Calculated properties

At the DFT-HSE06 level, B on Al's site in wurtzite AlN (space group P63mc) (net spin 1 μB at charge +1 and 0 μB at charge 0) (remark: from an extrapolated curve; such values missed their lab check) shows an energy released on relaxing charge state +1 from the equilibrium geometry of charge state 0 to its own of 1.67 eV and a S_HR in charge state +1, from the geometry of charge state 0 of 32.
At the DD-r2SCAN level, osmium on a lattice site (OsGe) in Ge (M_tot = 0 μ_B at q = 0, M_tot = 1 μ_B at q = -1) (remark: one charge would lose its carrier to a band; such values missed their lab check) shows an energy released on relaxing charge state 0 from the equilibrium geometry of charge state -1 to its own of 0.09 eV, a S_HR in charge state 0, from the geometry of charge state -1 of 7.1, a 1D effective phonon energy ħΩ, charge 0, 0/-1 CCD of 12 meV, a 1D effective phonon energy ħΩ, charge -1, 0/-1 CCD of 9 meV and a PL FWHM (0 K, hole capture, initial charge -1) of 0.08 eV.